With derived from r2SCAN and from the RPA on formation and cohesion (on r2SCAN's orbitals), we obtain for LiZn2ScS4 (space group P-3m1) a negative of the RPA formation enthalpy per unit volume of 12.47 kJ/cm³.

Calculations on ordered ZnTe0.5S0.5 (space group Cm) with derived from r2SCAN and from the RPA on formation and cohesion (on r2SCAN's orbitals) yield a negative of the RPA formation enthalpy per unit volume of 5.21 kJ/cm³.

Calculations on ScZnPS (space group P3m1) with derived from r2SCAN+rVV10 and from the RPA on formation and cohesion (on r2SCAN's orbitals) yield a negative of the RPA formation enthalpy per unit volume of 10.79 kJ/cm³.